Computed values

With r2SCAN+rVV10, we obtain for cubic Mn2TiGe (Fm-3m) a shear modulus of 56 GPa and an E of 142 GPa.
Calculations on Cs2PtAs2 (Cmcm) with r2SCAN meta-GGA yield a shear modulus of 9 GPa and an E of 23 GPa.
With r2SCAN meta-GGA, we obtain for V3CrRu6Zn2 (P-3m1) a shear modulus of 110 GPa and an E of 287 GPa.
With r2SCAN+U+rVV10, we obtain for cubic Rb2CuFeCl6 (Fm-3m) a shear modulus of 16 GPa and an E of 43 GPa.
With r2SCAN meta-GGA, we obtain for ReB2-type manganese diboride (P6_3/mmc) a shear modulus of 239 GPa and an E of 549 GPa.
Calculations on orthorhombic Ag2MgHfO4 (Pnnm) with r2SCAN meta-GGA yield a shear modulus of 39 GPa and an E of 105 GPa.
With r2SCAN meta-GGA, we obtain for tetragonal HfMo4C5 (I4/m) a shear modulus of 141 GPa and an E of 362 GPa.
Calculations on monoclinic Sr2BiFeO6 (C2/m) with r2SCAN+U yield a shear modulus of 59 GPa and an E of 155 GPa.
Calculations on rhombohedral Mg3IrO6 (R-3) with r2SCAN meta-GGA yield a shear modulus of 70 GPa and an E of 180 GPa.
Calculations on tetragonal MoMn3C (P4/mmm) with r2SCAN meta-GGA yield a shear modulus of 95 GPa and an E of 237 GPa.
Calculations on tetragonal Sc2OsCd (P4/mmm) with r2SCAN+rVV10 yield a shear modulus of 52 GPa and an E of 133 GPa.
With r2SCAN meta-GGA, we obtain for cubic ScCuGe (F-43m) a shear modulus of 65 GPa and an E of 162 GPa.
Calculations on Ti2SiC MAX phase with r2SCAN meta-GGA yield a shear modulus of 129 GPa and an E of 311 GPa.
With r2SCAN meta-GGA, we obtain for tetragonal BaMgGe (P4/nmm) a shear modulus of 25 GPa and an E of 60 GPa.
Calculations on rhombohedral ZnAlAsTe (R3m) with r2SCAN meta-GGA yield a shear modulus of 34 GPa and an E of 86 GPa.
Calculations on rhombohedral scandium(III) telluride (R-3c) with r2SCAN meta-GGA yield a shear modulus of 26 GPa and an E of 67 GPa.
Calculations on monoclinic Mn3B (P2_1/m) with r2SCAN meta-GGA yield a shear modulus of 67 GPa and an E of 164 GPa.
With r2SCAN meta-GGA, we obtain for tetragonal Cd3MnFe4Ga4S16 (P-42m) a shear modulus of 20 GPa and an E of 51 GPa.
With r2SCAN+rVV10, we obtain for orthorhombic AgMn4AsTe3 (Pmm2) a shear modulus of 13 GPa and an E of 34 GPa.
With r2SCAN meta-GGA, we obtain for orthorhombic Ca3LaNi2Co2N4 (Cmm2) a shear modulus of 54 GPa and an E of 138 GPa.
Calculations on Pd10In7 (Cm) with r2SCAN meta-GGA yield a shear modulus of 29 GPa and an E of 81 GPa.
With r2SCAN+rVV10, we obtain for Mg2(CH2O2N)(BO3) (C2) a shear modulus of 17 GPa and an E of 44 GPa.
Calculations on rhombohedral Co2FeSbO6 (R3) with r2SCAN+U yield a shear modulus of 70 GPa and an E of 185 GPa.
Calculations on cubic V3Mn3Ga2 (Pn-3m) with r2SCAN meta-GGA yield a shear modulus of 79 GPa and an E of 191 GPa.